* CaFeCl$_{6}$ (C2/c): r²SCAN+U+rVV10 effective mass of holes in a direction inclined at 6° to [101] 1.6 m_0, effective mass of holes in a direction inclined at 20° to [10$\bar{1}$] 7.5 m_0, hole effective mass along b 18 m_0
* ZnMn$_{3}$O$_{10}$ (P1): r²SCAN+U+rVV10 hole mass 19° off the (010) normal 50 m_0
* RbTlOsCl$_{6}$ (C2): r²SCAN+rVV10 hole band mass in a direction inclined at 2° to [001] 4.1 m_0
* SrYMnS$_{4}$ (P$\bar{1}$): r2SCAN effective mass of holes in a direction inclined at 11° to [011] 1.7 m_0, effective mass of holes in a direction inclined at 6° to [110] 3.8 m_0, effective mass of holes in a direction inclined at 15° to [1$\bar{1}$1] 8.7 m_0
* Cs$_{8}$Br$_{3}$Cl$_{4}$ (C2/m): r²SCAN+rVV10 hole effective mass at 3° from the c* axis 3.0 m_0, hole effective mass along b 3.0 m_0, hole mass 3° off the a-axis 3.1 m_0
* Zn$_{2}$OsCl$_{8}$ (P$\bar{1}$): r²SCAN+rVV10 hole mass 4° off the a-axis 1.7 m_0, effective mass of holes at 4° to the b-axis 4.2 m_0
* Na$_{3}$Co$_{2}$PdO$_{6}$ (C2): r²SCAN+U hole effective mass along b 18 m_0, hole mass 3° off the a-axis 21 m_0, hole effective mass at 3° from the c* axis 45 m_0
* Ba$_{2}$Fe$_{3}$O$_{8}$ (P$\bar{1}$): r²SCAN+U hole mass 5° off the a-axis 1.6 m_0, effective mass of holes at 9° to the b-axis 5.5 m_0, hole effective mass at 6° from the c* axis 23 m_0